Computed values

Crystal  Symmetry  Method  Mean Ra Bader volume [Å^3]  Mean Sb Bader volume [Å^3]  Mean F Bader volume [Å^3]
monoclinic RaSb₂F₁₂  C2  r2SCAN+rVV10  26.6  8.3  15.2